Within spin-polarised G₀W₀@r2SCAN+U (with r2SCAN+U's spin-orbit coupling added), TiVO4 (No. 109) (start: r²SCAN+U) is found to have a margin from the conduction edge up to the lowest empty d level by G0W0 from r2SCAN+U with spin-orbit coupling of 0.00 eV.